Calculated properties

crystal; symmetry; method; result
Li₃NbSe₄; Pmn2₁; r2SCAN+rVV10; "number of 4d electrons per niobium atom in filled states 3.8; number of 4p electrons per selenium atom in filled states 4.8; centroid of the occupied Se 4p PDOS (E_VBM = 0) -1.47 eV"
GdAg₂Zn₃; P6/mmm; r2SCAN meta-GGA; net magnetization 0.0 μB/atom
C12H12F3NO3S; P1; r2SCAN+rVV10; "hole effective mass along a 1.6 m_e; hole effective mass mh* at 2° from the (001) normal 19 m_e"
Ba₂As₂TeO₉; P1̄; r2SCAN meta-GGA; ΔE(VB1–VB2) 0.05 eV
Ba₄TiN₄; P1̄; HSE06 hybrid DFT; "computed direct band gap 1.69 eV; computed Eg^SOC 1.67 eV"
TaW; P1̄; r2SCAN meta-GGA; ρ × λ (worst axis) 10.1 ×10⁻¹⁶ Ω m²
Ca₂Pd₃PtGe₄; P4̄m2; r2SCAN meta-GGA; "average QTAIM charge of Ca 1.45 e; average QTAIM charge of Pd -0.74 e; average QTAIM charge of Pt -0.98 e; average QTAIM charge of Ge 0.08 e"
Zr9Ir7In14; Fm-3m; r2SCAN meta-GGA; net magnetization 0.0 μB/atom
Ca3Ni3Zn8; Immm; r2SCAN meta-GGA; "bare conduction-electron plasma energy Ep 4.41 eV; minimum unscreened plasma energy over polarizations 3.66 eV; lowest bulk plasmon energy 11.53 eV; plasmonic quality factor −ε1/ε2 at 633 nm 0.65; opaque-surface solar absorptance α_sol 30 %; luminous transmittance of a 10 nm thick film 27 %"
C₂₀H₁₄CuN₁₀O₁₄S₄; P1̄; r2SCAN+rVV10; "hole effective mass at 12° from the b axis 4.7 m_e; hole effective mass at 12° from the normal to the bc plane 15 m_e; hole effective mass mh* at 4° from the (001) normal 32 m_e"
Ta3Br7; Cmce; r2SCAN+rVV10; "mdh* 9.8 m_e; NV (300 K) 7.7e+20 cm⁻³; ΔE(VB1–VB2) 0.00 eV"
LaTa4O12; Im-3m; r2SCAN meta-GGA; "450 nm reflectance 15 %; 550 nm reflectance 13 %; 633 nm reflectance 12 %; 650 nm reflectance 12 %"
TaW₂MnB₄; Pmm2; r2SCAN meta-GGA; "tantalum 5d density of states at the Fermi energy per eV per tantalum atom 0.38; tungsten 5d density of states at the Fermi energy per eV per tungsten atom 0.49; manganese 3d density of states at the Fermi energy per eV per manganese atom 0.58; boron 2p density of states at the Fermi energy per eV per boron atom 0.069"
VFe₂AlB₄; Pmmm; r2SCAN meta-GGA; "elastic tensor component C44 170 GPa; elastic tensor component C55 154 GPa; elastic tensor component C66 207 GPa"
Rh₄Pt; Immm; r2SCAN meta-GGA; "Re(ε) at 633 nm -36; absorptive part ε2 of the complex permittivity for 633 nm light 30"
ZrTa₂Si; Cmcm; r2SCAN meta-GGA; "450 nm reflectance 50 %; 550 nm reflectance 52 %; 633 nm reflectance 54 %; 650 nm reflectance 54 %"